Computed values

Within r2SCAN, interstitial F at the coincidence interface of IrAl(110) with Ta-terminated WC-type TaN(0001) (lowest-energy interstitial site, 1 solute per 1.14 nm², 9:16 surface-cell coincidence, twist 5.9°, TaN strain -0.4% and -4.2%) (remark: not checked against measurements; an idealized interface, with no sites tried inside the TaN) is found to have a segregation energy relative to an interstitial site in bulk IrAl (negative = favourable) of -2.90 eV.